Calculated properties

Task: estimate the DFT-r2SCAN result for a neutral Fe vacancy in LiSr4Fe3O12 [Im-3m] (40-atom cell).
Answer: avg. 1NN radial relaxation around the defect (+ outward, − inward) 0.131 Å and maximum host-atom displacement 0.135 Å

Q: What does DFT-r2SCAN give for ruthenium substituting for silicon (Ru_Si) in K2NiF4-type Ca2SiO4 (1 out of 5) (remark: doubtful)?
A: The largest local spin magnetic moment μ_spin is 1.173 Bohr magnetons.

Task: estimate the DFT-r2SCAN result for BiIn3Te2 [I4/mmm, no. 139].
Answer: density of electronic states g(E) within roughly 0.4 eV on either side of the Fermi level 0.336 states/eV per atom

Q: What does DFT-r2SCAN give for a neutral Ta-on-Si antisite in Ta4CoSi [I422] (24-atom cell, from the pure elements)?
A: The formation enthalpy is 4.2 eV.